compound & symmetry & functional & remark & net magnetic moment μ [μB per atom] \\
\hline
pseudowollastonite-type strontium metasilicate & - & r²SCAN & - & 0.00 \\
GaInSeS$_2$ & Cmc2$_1$, orthorhombic & HSE06 & - & 0.00 \\
ordered BaZr$_{0.75}$Ti$_{0.25}$O$_3$ & P4/mmm, tetragonal & HSE06 & - & 0.00 \\
SnLa$_3$ & Pm$\bar{3}$m, cubic & r2SCAN+rVV10 & the magnetic order is undecided & 0.15 \\